Calculated properties

* a parallel bilayer of boron phosphide in Ab Ab stacking, sites lettered from the bottom, anions in capitals: HSE06-D3(BJ) on r2SCAN+rVV10 geometries (remark: not checked against measurements; sensitive to the layer spacing, which this method didn't relax) energy relative to Ab Bc stacking 65.58 meV per unit cell